First-principles data

Q: What does r²SCAN+rVV10 give for one Ni atom on free-standing monolayer 1T-PtSe2 with one Pt vacancy (at its deepest site) (remark: a much deeper state that heals the lattice may be missing; a lower state that displaces an atom of the sheet isn't counted)?
A: The height above the sheet's mid-plane is 0.29 Å, the Bader charge of Ni is 0.48 e, the Hirshfeld moment of Ni is 0.00 μB, the net spin moment is 0 μB and the shortest Ni-Se distance is 2.32 Å.

Task: estimate the DFT (r2SCAN) result for the 12 O atoms (those within 4 Å of the defect) at an O vacancy (charge +2; the missing O was bonded to 1 In and 2 Ga; nearest metals In at 2.1 Å, Ga at 2.2 Å, Ga at 2.3 Å, Ga at 2.7 Å and Ga at 3.2 Å) in amorphous InGaO_x (In/Ga = 1/1) (remark: not checked against measurements; a learned potential made the glass; includes a lasting rearrangement of the glass; without the cell's charged background, about 0.2 eV higher per unit of positive charge).
Answer: mean initial-state O 1s binding-energy shift (relative to the same atoms without the defect) 0.01 eV

Task: estimate the RPBE on rescaled PBEsol geometries result for a free-standing 2.97 nm thick (0001) film of Co (P6_3/mmc, hexagonal) (number of atomic layers N = 15) (remark: this method missed its lab check on elements' work functions).
Answer: work function 4.74 eV

Task: estimate the HSE06 ΔSCF on r²SCAN+rVV10 geometries result for a C atom (in a molecule with no bond to the surface; bonded to O and 2 C; one of 2 alike) of intact adsorbed acetylacetone (enol) on OH-terminated amorphous SiO2 (4.1 OH nm⁻²) (surface coverage 0.69 nm⁻²) (remark: its lab check passed, but had no case like this; one small patch, and a learned potential made the glass; the surface is metastable, as it has a lower form).
Answer: core-level C 1s binding energy (from the vacuum level of the adsorbate-free surface, calibrated to one measured line) 293.15 eV

Task: estimate the r²SCAN + T-matrix and Boltzmann transport result for Al on the In site (AlIn) in bixbyite In2O3 (Ia-3, cubic) (In(S6) site, charge q = 0, n_def = 1e20 cm⁻³) (remark: this method missed its lab check).
Answer: mean phonon-defect scattering rate from the force-constant change alone (0.5 THz) 0.0049 ns⁻¹, mean phonon-defect scattering rate from the force-constant change alone (1 THz) 0.071 ns⁻¹, mean phonon-defect scattering rate from the force-constant change alone (1.5 THz) 0.38 ns⁻¹, mean phonon-defect scattering rate from the force-constant change alone (2 THz) 1.4 ns⁻¹, mean phonon-defect scattering rate from the force-constant change alone (3 THz) 15 ns⁻¹ and mean phonon-defect scattering rate from the force-constant change alone (4 THz) 15 ns⁻¹

Task: estimate the hybrid DFT (HSE06) result for ZrO2 in the tetragonal P42/nmc structure with Cd replacing 3.12% of the cations, charge-balanced by vacancies on 1.56% of the O sites (fully relaxed, single Zr31CdO63 SQS) (remark: not checked against measurements).
Answer: shortest edge of the pseudocubic cell 5.083 Å, middle edge of the pseudocubic cell 5.083 Å and longest edge of the pseudocubic cell 5.196 Å

Q: What does DFT (r2SCAN) give for a Ga atom (bonded to 5 O; to 4 O without the defect; 2.25 Å from the defect) at interstitial H (charge -1; as a hydroxyl; nearest metals Ga at 2.2 Å, Zn at 2.4 Å, Ga at 2.4 Å, In at 2.9 Å and Ga at 3.0 Å) in amorphous InGaZnO4 (remark: not checked against measurements; a learned potential made the glass; metals trap two of the electrons, and in HSE06 such forms are almost never as stable as charge +1; includes a lasting rearrangement of the glass; without the cell's charged background, about 0.2 eV higher per unit of positive charge; with the core hole its sign may differ)?
A: The initial-state Ga 1s binding-energy shift (relative to its element's mean in the defect-free film) is -0.01 eV and the initial-state Ga 1s binding-energy shift (relative to the same atom without the defect) is -0.21 eV.

Task: estimate the optB88-vdW//rev-vdW-DF2 result for the reaction SiHOH* → SiOH* + H* on Mo(110) (remark: not checked against measurements).
Answer: reaction energy (each species adsorbed separately) -0.38 eV

Task: estimate the r²SCAN + Landauer transport result for the Σ49 (9-14)[11-2] symmetric tilt grain boundary in bcc Ta (remark: this method missed its lab check; may include another fault beside the boundary; may depend on the cell's size).
Answer: specific resistance 1.56 fΩ m², mean electron reflection probability 73.2 % and Landauer conductance per area 0.4680 ×10¹⁵ S/m²

Q: What does harmonic transition-state theory on rev-vdW-DF2 give for the loss of chlorine from Al(CH3CH(CH2)CH3)2Cl* to form Al(CH3CH(CH2)CH3)2* and Cl* on aluminum-terminated RuAl(100) (remark: this method missed its lab check on barriers)?
A: The log10 of the forward rate constant in s⁻¹ (200 °C) is 7.9, the log10 of the forward rate constant in s⁻¹ (300 °C) is 8.8, the log10 of the forward rate constant in s⁻¹ (400 °C) is 9.4, the log10 of the backward rate constant in s⁻¹ (300 °C, per site at unit coverages) is 12.1 and the log10 of the reaction probability per collision from the gas (300 °C) is 0.0.

Q: What does LAK on r²SCAN geometries give for an In atom (bonded to 5 O; 3.50 Å from the defect) at interstitial H (charge -1; as H on metal; nearest metals In at 1.9 Å, In at 2.0 Å, In at 2.2 Å, In at 3.2 Å and Zn at 3.3 Å) in amorphous InZnO_x (In/Zn = 5/1) (remark: such values missed their lab check, which had only other elements; a learned potential made the glass; usually not the lowest form at this charge)?
A: The quadrupole coupling C_Q of ¹¹⁵In is -317 MHz.

Task: estimate the HSE06-D3(BJ)//r²SCAN+rVV10 result for the etch step (*O)2(*SiH)SiH + H2O2(g) → (*O)(*SiH)SiH(OH) + *OOH (H2O2 breaking the Si-O back bond; O inserted in two of its back bonds) on H-terminated Si(100)-(2×1) (one H per dimer atom) (simulation box with 1.18 nm² in-plane area) (remark: its k-points omit Γ, so the gap may be too wide).
Answer: calculated gap of the thin slab with its surface states (before the step) 2.23 eV, highest occupied level of the slab (before the step, relative to vacuum) -5.53 eV, lowest unoccupied level of the slab (before the step, relative to vacuum) -3.29 eV, calculated gap of the thin slab with its surface states (after the step, with any gaseous product gone) 2.27 eV, highest occupied level of the slab (after the step, with any gaseous product gone, relative to vacuum) -5.88 eV and lowest unoccupied level of the slab (after the step, with any gaseous product gone, relative to vacuum) -3.61 eV